Formula & Space group & System & Theory & Remark & Highest zone-center phonon frequency [cm-1] \\
\hline
YRhH$_{6}$ & R$\bar{3}$m, no. 166 & - & DFT (r2SCAN) & without LO-TO splitting & 2069 \\
BaMoBiO6 & P312 & on the lattice of BaMoSbO6 & SevenNet-l3i5 (machine-learned potential) & without LO-TO splitting & 706 \\
Mg3BN3 & P4/mmm & +3% biaxial strain in the (001) plane & DFT (r2SCAN) & without LO-TO splitting & 1757 \\
ordered Cd$_{0.5}$Hg$_{0.25}$Zn$_{0.25}$Se$_{0.75}$S$_{0.25}$ & Pmm2, no. 25 & -1.2% equibiaxial strain in (001) & Stillinger-Weber (force field) & without LO-TO splitting & 425 \\
SrAgIn & Imm2 & - & PET-OMAD-S (machine-learned potential) & without LO-TO splitting & 139 \\
Ca4N2HI & R-3m & - & DFT (PBEsol) & without LO-TO splitting & 775 \\
La$_{5}$Ag & P4/mmm, no. 123 & +2% equibiaxial strain in (110) & DFT (r2SCAN) & without LO-TO splitting & 97 \\
V$_{3}$Mn$_{2}$Fe & P4/mmm, no. 123 & - & DFT (r2SCAN) & doubtful; without LO-TO splitting & 283 \\
Zr$_{2}$PtPd & Cmmm, no. 65 & - & DFT (PBEsol) & without LO-TO splitting & 215 \\
MgTe & P4$_{2}$/mnm, no. 136 & - & DFT (PBEsol) & without LO-TO splitting & 274 \\
BaCuAlSi2 & I-4m2 & +0.8% uniaxial strain along [001] & DFT (LDA) & without LO-TO splitting & 366 \\
TiMo$_{5}$Sb$_{2}$ & P$\bar{4}$m2, no. 115 & - & DFT (PBEsol) & without LO-TO splitting & 292 \\
ordered Cd$_{0.2}$Mg$_{0.8}$S$_{0.8}$Se$_{0.2}$ & I$\bar{4}$m2, no. 119 & -3% equibiaxial strain in (110) & DFT (PBEsol) & without LO-TO splitting & 390 \\
Cu$_{2}$CdSiS$_{4}$ & Pc, no. 7 & - & hybrid DFT (HSE06) & without LO-TO splitting & 527 \\
Lu$_{2}$Zr$_{2}$Ag & I4/mmm, no. 139 & - & SevenNet-0 (machine-learned potential) & doubtful: it relaxed to a cell whose proportions differ from the given one's by over 8%; without LO-TO splitting & 131 \\
BaY$_{2}$S$_{3}$ & P$\bar{3}$m1, no. 164 & - & DFT (PBEsol) & without LO-TO splitting & 291 \\